DFT results

gaseous Ru(NMe2)⁺, quintet, cation of: (dimethylamido)ruthenium; ωB97X-D3(BJ) (remark: a ground state's spin is unsure); Ru Hirshfeld charge 0.75 e; Hirshfeld charge of the dimethylamido group 0.25 e; Hirshfeld spin density on Ru 3.20; Hirshfeld spin population on the dimethylamido ligand 0.80
gaseous RuI4⁻, sextet, anion of: ruthenium tetraiodide; ωB97X-D3(BJ) (remark: a ground state's spin is unsure); Ru Hirshfeld charge 0.30 e; Hirshfeld net atomic charge on each iodine -0.32 e; Hirshfeld spin density on Ru 3.40; Hirshfeld ρs per I atom 0.40
gaseous RuCl(CO)4⁻, singlet, anion of: tetracarbonylchlororuthenium; ωB97X-D3(BJ); Ru Hirshfeld charge 0.14 e; Cl Hirshfeld charge -0.43 e; Hirshfeld q_min(CO ligand) -0.18 e; maximum Hirshfeld ligand charge q_max(CO) -0.17 e
gaseous RuI2, name: ruthenium diiodide; ωB97X-D3(BJ); Ru Hirshfeld charge 0.41 e; Hirshfeld net atomic charge on each iodine -0.20 e; Hirshfeld spin density on Ru 3.38; Hirshfeld ρs per I atom 0.31